Simulation summary

We ran DFT-PBEsol on the barium gold copper phosphide Ba2AuCuP2 (P-6m2) and found that its bulk modulus B is 68 GPa.

We ran DFT (LDA) on intermetallic AgAl5 (P-3m1) and found that its V/N is 15.8 Å^3/atom.

We ran PET-MAD-S 1.6 (machine-learned potential) on intermetallic VAu3Cu2 (P4/mmm) (remark: not the ground state; without LO-TO splitting) and found that its ω_max(Γ) is 240 cm^-1.

We ran r²SCAN+SOC on HfZrRu2As2 (P-4m2) and found that its formation energy per atom is -0.64 eV/atom.

When the calcium aluminum tantalum oxide Ca2AlTaO6 (R-3) is calculated with MS0, the V/N is 11.2 Å^3/atom.

We ran LC-ωPBE on Zn6S4SeTe (P3m1) and found that its calculated energy gap is 5.89 eV.

We ran SevenNet-l3i5 (machine-learned potential) on Hg3Al3Sb3SO2 (Cm) and found that its lowest zone-center optical phonon frequency (negative if imaginary) is 11.22 cm^-1.

When YPb2SbO6 (C2/m) (shear strain of +1.5% between the [001] and [010] directions) is calculated with DFT (LDA), the E_strain is 0.593 meV per atom and the tangential stress is 0.898 GPa.

When the silver cadmium indium selenide AgCd2InSe4 (Cm) is calculated with DFT-r2SCAN (remark: without LO-TO splitting), the ω_max(Γ) is 217 cm^-1.

When the lithium iridium oxide LiIrO2 (R-3m) is calculated with DFT-HSE06, the formation energy per atom is -1.15 eV/atom.

When the scandium niobium oxide ScNbO4 (Cmc21) (under biaxial strain of +1.6% in the (001) plane) is calculated with PET-MAD-S 1.6 (machine-learned potential), the V/N is 13.0 Å^3/atom.

When RbTlSe (R3m) is calculated with DFT-PBEsol, the formation energy per atom is -0.69 eV/atom.

When NiAs-type ScTe (-1.5% uniaxial strain parallel to [11-20]) is calculated with DFT (LDA) (remark: without LO-TO splitting), the ω_max(Γ) is 240 cm^-1.

When Mg2Zn3Se4Te (R3m) is calculated with SevenNet-0 (machine-learned potential) (remark: without LO-TO splitting), the ω_max(Γ) is 304 cm^-1.

When intermetallic Ti4WRu3 (P4/mmm) is calculated with DFT-r2SCAN, the density of states N(E) averaged over approximately E_F ± 0.2 eV is 0.497 states/eV per atom.

We ran BEEF-vdW on intermetallic W5Ag (Cmmm) (under biaxial strain of -2% in the (001) plane) and found that its V/N is 16.2 Å^3/atom.

When Ba2Sr2AsSbI2 (P2/m) is calculated with DFT-HSE06, the formation energy per atom is -1.61 eV/atom.

When the magnesium scandium hafnium oxide MgSc2HfO6 (R3) is calculated with DFT-PBEsol, the Voigt–Reuss–Hill shear modulus is 80.42 GPa, the aggregate Young's modulus Y (VRH) is 208.5 GPa, the c11 is 304.7 GPa, the c12 is 145.4 GPa and the c13 is 102.8 GPa.

We ran r²SCAN+rVV10 on AlScGe2O7 (C2) and found that its formation energy per atom is -2.65 eV/atom.

When Ba2CrVSO5 (I4mm) is calculated with WC (remark: not the ground state), the largest on-site spin moment is 2.592 μ_B.

We ran DFT-HSE06 on PbBrI (P21/m) and found that its calculated energy gap is 3.19 eV.

We ran DFT-HSE06 on L12 TiNi3 (Pm-3m) and found that its formation energy per atom is -0.41 eV/atom. Measurements on TiNi3 (P63/mmc) find a formation enthalpy of -140.3 kJ/mol.

We ran SevenNet-0 (machine-learned potential) on the zirconium niobium carbide ZrNb3C4 (Pm-3m) and found that its V/N is 11.8 Å^3/atom.

We ran DFT-r2SCAN on the sodium lead cadmium chloride Na2PbCdCl6 (R3) and found that its calculated energy gap is 3.97 eV.